DFT results

At the DFT (PBEsol) level, a neutral Nb-on-V antisite in NbV2 (space group Fd-3m) (24-atom cell, Nb-rich) shows a defect formation energy of 0.33 eV.
At the DFT (r2SCAN) level, a neutral N vacancy (next to 3 Mo and 3 W) in TaW4MoN6 (space group P-6m2) (48-atom cell, from the pure elements) shows a defect formation energy of 0.11 eV.
At the DFT (PBEsol) level, a neutral Cu antisite on the Al site in Al2 Cu1 Rh1 (space group Fm-3m) (32-atom supercell, referenced to the pure elements) (remark: doubtful) shows a defect formation energy of 0.84 eV.
According to DFT (PBEsol), a neutral vacancy on the Cd sublattice in Au1 Cd1 Cs2 O1 (space group P-1) (30-atom supercell, referenced to the pure elements) has a defect formation energy of 1.39 eV.
At the DFT (PBEsol) level, a neutral Ga interstitial in Zr4FeGa (space group P4/mcc) (24-atom cell, from the pure elements) shows a defect formation energy of 0.25 eV.
At the MACE-MPA-0 (machine-learned potential) level, a neutral vacancy on the Ni sublattice in Ni4 Pt1 Zr1 (space group F-43m) (24-atom supercell, referenced to the pure elements) shows a defect formation energy of 1.35 eV.
According to DFT (r2SCAN), a neutral vacancy on the Se sublattice (site 6 of 6) in a sheet of Co2 Pd1 Se12 Ta4 (38-atom supercell, referenced to the pure elements) (remark: doubtful: it includes the strain energy of another functional's geometry) has a defect formation energy of 2.42 eV.
According to DFT (r2SCAN), a neutral Na-on-Ru antisite in NaSr2RuO6 (space group P21/c) (40-atom cell, from the pure elements) has a defect formation energy of 8.53 eV.
At the PET-OMAD-S (machine-learned potential) level, neutral interstitial B in Au2 Bi3 Cu4 Sn3 (space group P3m1) (36-atom supercell, referenced to the pure elements) shows a defect formation energy of 2.19 eV.
At the DFT (r2SCAN) level, a neutral vacancy on the N sublattice (site 2 of 5) in C1 N5 Nb5 W1 (space group Cm) (36-atom supercell, referenced to the pure elements) shows a defect formation energy of 3.20 eV.
At the DFT (r2SCAN) level, neutral interstitial H in In1 Sr6 Zn1 (space group C2/m) (32-atom supercell, referenced to the pure elements) shows a defect formation energy of -0.78 eV.
At the DFT (r2SCAN) level, a neutral vacancy on the Mg sublattice in Mg1 Pd4 Ti2 Zn1 (space group R-3m) (32-atom supercell, referenced to the pure elements) shows a defect formation energy of 2.03 eV.
At the DFT (LDA) level, a neutral Ge antisite on the Cd site in Cd2 Ge1 Se4 (space group I-42m) (35-atom supercell, referenced to the pure elements) shows a defect formation energy of 1.55 eV.
According to DFT (PBEsol), a neutral Al-on-La antisite (next to 4 Ag, 1 Al and 9 La) in La4AgAl (space group P4/mmm) (24-atom cell, from the pure elements) has a defect formation energy of -0.15 eV.
According to SevenNet-0+D3(BJ) (machine-learned potential), a neutral In vacancy (site 3 of 4) in ScIn4AlN6 (space group C2) (36-atom cell, from the pure elements) has a defect formation energy of 6.48 eV.
According to DFT (r2SCAN), neutral interstitial H in Ga1 In6 N7 (space group R-3) (28-atom supercell, referenced to the pure elements) has a defect formation energy of 1.21 eV.
According to hybrid DFT (HSE06), a neutral vacancy on the Cr sublattice in Cr1 Pt3 (space group I4/mmm) (Cr-rich limit, 32-atom supercell) (remark: doubtful: it includes the strain energy of another functional's geometry) has a defect formation energy of 2.43 eV.
At the LAK level, a neutral vacancy on the Tl sublattice (6-fold site) in Te3 Tl5 (space group I4/mcm) (Tl-rich limit, 32-atom supercell) (remark: doubtful: it includes the strain energy of another functional's geometry) shows a defect formation energy of 1.03 eV.
At the MS2 level, a neutral Hf vacancy (site 1 of 2) in Hf2GeSiO8 (space group C2) (24-atom cell, from the pure elements) (remark: doubtful: it includes the strain energy of another functional's geometry) shows a defect formation energy of 16.45 eV.
According to DFT (r2SCAN), a neutral Ge antisite on the Rh site in Ba1 Ge2 Pd1 Rh1 (space group I-4m2) (25-atom supercell, referenced to the pure elements) has a defect formation energy of 1.68 eV.
According to r2SCAN+rVV10, a neutral Sc antisite on the Y site in O1 Sc2 Y2 (space group P4/mmm) (30-atom supercell, referenced to the pure elements) has a defect formation energy of 0.31 eV.
According to hybrid DFT (HSE06), a neutral Zr antisite on the Al site (site 2 of 3) in Al8 Ni1 Zr2 (space group P4/mmm) (44-atom supercell, referenced to the pure elements) (remark: doubtful: it includes the strain energy of another functional's geometry) has a defect formation energy of 0.36 eV.
According to r2SCAN+rVV10, a neutral S vacancy (next to 3 Sn) in Sn2PtS2Se4 (space group P3m1) (36-atom cell, from the pure elements) has a defect formation energy of 1.95 eV.
At the PET-OMat-S (machine-learned potential) level, a neutral C interstitial in V4C3 (space group Cmmm) (28-atom cell, C-rich) shows a defect formation energy of -0.42 eV.